Simulation summary

[PBE+D3(BJ)] TiSnS4 in P2/m, on the lattice of ZrSnS4 (remark: without LO-TO splitting): ω_max(Γ) = 321 cm⁻¹